Computed values

Calculations on SrO2 in Pa-3 with HLE16 yield a direction-averaged optical dielectric constant of 2.551, a static refractive index n(0) averaged over directions of 1.597 and an extraordinary minus ordinary refractive index of 0.000.
Calculations on Cs<sub>2</sub>MgI<sub>2</sub>Br<sub>2</sub> in I4/mmm, No. 139 with DFT-LDA yield a direction-averaged optical dielectric constant of 3.332, a static refractive index n(0) averaged over directions of 1.825 and an extraordinary minus ordinary refractive index of 0.003.
With GGA-PBEsol, we obtain for ordered Ga<sub>2</sub>Te<sub>1.5</sub>Se<sub>1.5</sub> in P1, No. 1 (external pressure of 8 GPa) (remark: doubtful) a direction-averaged optical dielectric constant of 13.37 and a static refractive index n(0) averaged over directions of 3.656.
Calculations on In3Ga2AlP6 in P3m1 with GGA-PBEsol (remark: doubtful) yield a direction-averaged optical dielectric constant of 10.31, a Tr(κ<sub>L</sub>)/3 at room temperature of 25.29 W/m·K, a basal-plane (⊥ c) lattice thermal conductivity at room temperature of 29.63 W/m·K, a phonon thermal conductivity along the c-axis at room temperature of 16.62 W/m·K, an isotopically pure lattice thermal conductivity κ<sub>pure</sub> at room temperature, averaged over x, y and z of 25.64 W/m·K and a static refractive index n(0) averaged over directions of 3.212.
With GGA-PBEsol, we obtain for GeSi4C4Sn in I-4 (remark: doubtful) a direction-averaged optical dielectric constant of 10.45 and a static refractive index n(0) averaged over directions of 3.233.
With GGA-PBEsol, we obtain for Al<sub>2</sub>GeSe in I-42d, No. 122 ((001) biaxial strain, ε = +1%) (remark: doubtful) a direction-averaged optical dielectric constant of 11.11 and a static refractive index n(0) averaged over directions of 3.332.
Calculations on ordered K<sub>1.25</sub>Li<sub>0.75</sub>O in P-43m, No. 215 with GGA-PBEsol yield a direction-averaged optical dielectric constant of 3.292, a static refractive index n(0) averaged over directions of 1.814 and an extraordinary minus ordinary refractive index of 0.000.
Calculations on BaCaBiSbO6 in R3 with AM05 yield a direction-averaged optical dielectric constant of 5.147, a static refractive index n(0) averaged over directions of 2.269 and an extraordinary minus ordinary refractive index of -0.096.
With r²SCAN, we obtain for PbF<sub>3</sub> in Fm-3m, No. 225 a direction-averaged optical dielectric constant of 2.679, a static refractive index n(0) averaged over directions of 1.637 and an extraordinary minus ordinary refractive index of 0.000.
With GGA-PBEsol, we obtain for Mg2CuGaSe4 in I-42m (+0.8% uniaxial strain along [110]) (remark: doubtful) a direction-averaged optical dielectric constant of 7.357 and a static refractive index n(0) averaged over directions of 2.712.
Calculations on ordered ZnGe<sub>0.5</sub>Si<sub>0.5</sub>N<sub>2</sub> in Pm, No. 6 with GGA-PBEsol (remark: doubtful) yield a direction-averaged optical dielectric constant of 6.398 and a static refractive index n(0) averaged over directions of 2.530.
With r2SCAN+D3(BJ)-ATM, we obtain for ZrHf<sub>2</sub>O<sub>6</sub> in Cm, No. 8 a direction-averaged optical dielectric constant of 4.356 and a static refractive index n(0) averaged over directions of 2.087.
Calculations on NaRhSe<sub>2</sub> in R3m, No. 160 with GGA-PBEsol (remark: doubtful) yield a direction-averaged optical dielectric constant of 15.59, a Tr(κ<sub>L</sub>)/3 at room temperature of 4.772 W/m·K, a basal-plane (⊥ c) lattice thermal conductivity at room temperature of 6.504 W/m·K, a phonon thermal conductivity along the c-axis at room temperature of 1.310 W/m·K, an isotopically pure lattice thermal conductivity κ<sub>pure</sub> at room temperature, averaged over x, y and z of 4.819 W/m·K and a static refractive index n(0) averaged over directions of 3.948.
With GGA-PBEsol, we obtain for LaAgOSe in P4/nmm, No. 129 (+2% [001] uniaxial strain) (remark: doubtful) a direction-averaged optical dielectric constant of 7.861 and a static refractive index n(0) averaged over directions of 2.804.
Calculations on Na<sub>2</sub>PbGeTeSe<sub>3</sub> in Cm, No. 8 with r²SCAN yield a direction-averaged optical dielectric constant of 8.237 and a static refractive index n(0) averaged over directions of 2.870.
With GGA-PBEsol, we obtain for Sc<sub>4</sub>Ga<sub>3</sub>N<sub>7</sub> in Immm, No. 71 (remark: doubtful) a direction-averaged optical dielectric constant of 9.439, a Tr(κ<sub>L</sub>)/3 at room temperature of 4.415 W/m·K, an isotopically pure lattice thermal conductivity κ<sub>pure</sub> at room temperature, averaged over x, y and z of 4.423 W/m·K and a static refractive index n(0) averaged over directions of 3.072.
Calculations on HfSn<sub>3</sub>O<sub>8</sub> in P2, No. 3 with HLE16 yield a direction-averaged optical dielectric constant of 4.033 and a static refractive index n(0) averaged over directions of 2.008.
Calculations on AgZn<sub>2</sub>AlSe<sub>3</sub>S in Cm, No. 8 with r²SCAN yield a direction-averaged optical dielectric constant of 6.105 and a static refractive index n(0) averaged over directions of 2.471.
Calculations on KNaO in P4/nmm, No. 129 with r²SCAN yield a direction-averaged optical dielectric constant of 2.906, a static refractive index n(0) averaged over directions of 1.705 and an extraordinary minus ordinary refractive index of 0.029.
Calculations on ZnN<sub>6</sub> in C2, No. 5 with r2SCAN+D3(BJ)-ATM yield a direction-averaged optical dielectric constant of 2.924 and a static refractive index n(0) averaged over directions of 1.710.
With GGA-PBEsol, we obtain for ordered K<sub>1.5</sub>Na<sub>0.5</sub>HOCl in Pm, No. 6 a direction-averaged optical dielectric constant of 2.440 and a static refractive index n(0) averaged over directions of 1.562.
With GGA-PBEsol, we obtain for Cs<sub>3</sub>BS<sub>2</sub>O in Pm, No. 6 a direction-averaged optical dielectric constant of 2.430 and a static refractive index n(0) averaged over directions of 1.559.
Calculations on RbI2 in C2/m (on the lattice of CsI2) with GGA-PBEsol yield a direction-averaged optical dielectric constant of 4.210 and a static refractive index n(0) averaged over directions of 2.052.
Calculations on ordered Cs<sub>0.5</sub>K<sub>0.5</sub>Br in R-3m, No. 166 with GGA-PBEsol yield a direction-averaged optical dielectric constant of 2.662, a static refractive index n(0) averaged over directions of 1.632 and an extraordinary minus ordinary refractive index of 0.009.
With GGA-PBEsol, we obtain for RbSr<sub>2</sub>O<sub>6</sub>I in R-3, No. 148 a direction-averaged optical dielectric constant of 3.292, a static refractive index n(0) averaged over directions of 1.815 and an extraordinary minus ordinary refractive index of 0.019.
Calculations on Tl<sub>2</sub>PtIBr<sub>5</sub> in I4mm, No. 107 with r²SCAN (remark: doubtful) yield a direction-averaged optical dielectric constant of 5.131 and a static refractive index n(0) averaged over directions of 2.265.
Calculations on BaSrSbF in P4/nmm with EV93 (remark: doubtful) yield a direction-averaged optical dielectric constant of 6.454 and a static refractive index n(0) averaged over directions of 2.541.
Calculations on ordered Na<sub>3</sub>GaAs<sub>1.5</sub>P<sub>0.5</sub> in Cm, No. 8 (at the lattice parameters of Na<sub>6</sub>Al<sub>2</sub>As<sub>3</sub>P) with GGA-PBEsol (remark: doubtful) yield a direction-averaged optical dielectric constant of 9.016 and a static refractive index n(0) averaged over directions of 3.003.
Calculations on LiTiPdAl in F-43m, No. 216 with GGA-PBEsol (remark: doubtful) yield a direction-averaged optical dielectric constant of 23.95, a Tr(κ<sub>L</sub>)/3 at room temperature of 15.49 W/m·K, an isotopically pure lattice thermal conductivity κ<sub>pure</sub> at room temperature, averaged over x, y and z of 16.54 W/m·K and a static refractive index n(0) averaged over directions of 4.894.
With r²SCAN, we obtain for Na4AuBr2Cl in P2/m a direction-averaged optical dielectric constant of 3.284 and a static refractive index n(0) averaged over directions of 1.812.
With GGA-PBEsol, we obtain for BaSr3C8 in C2 a direction-averaged optical dielectric constant of 3.716 and a static refractive index n(0) averaged over directions of 1.928.
Calculations on Cs<sub>2</sub>KNaOI<sub>2</sub> in Immm, No. 71 ((001) biaxial strain, ε = -1.2%) with N12 yield a direction-averaged optical dielectric constant of 3.136 and a static refractive index n(0) averaged over directions of 1.771.